DFT results

Within PBE, NaSiB3 in R-3m is found to have a theoretical density of 2.32 g/cm^3, an energy above the convex hull of competing phases of -51 meV atom⁻¹ and a cohesion energy of 4.97 eV atom⁻¹.